First-principles data

a-Y2Si2O7, reaction Y-O + HF → Y-F + H-O of one molecule with one Y-O bond, at one 2.44 Å bond picked as typical, with the attacked Y bonded to 7 O, and the leaving O to 1 Si and 2 Y at angles of 102° and 136° to the bond, before the molecule comes | r2SCAN+rVV10 (remark: a learned potential made the glass) | partial charge of the attacked yttrium from Bader analysis: 2.30 e | partial charge (Bader) on the leaving O: -1.56 e
a-Y2O3, reaction Y-O + HF → Y-F + H-O of one molecule with one Y-O bond, at one 2.25 Å bond picked as typical, with the attacked Y bonded to 6 O, and the leaving O to 4 Y at angles of 97°, 100° and 149° to the bond, before the molecule comes | r2SCAN+rVV10 (remark: a learned potential made the glass) | partial charge of the attacked yttrium from Bader analysis: 2.19 e | partial charge (Bader) on the leaving O: -1.46 e